Calculated properties

* Zr12V11BiC4 in #160: r²SCAN DOS near E_F (about ±0.4 eV) 1.153 states/eV per atom
* TaTi2O6 in P42/mnm, (001) surface, 17.9 Å film: BLYP max. atomic spin moment m_s 0.007 μB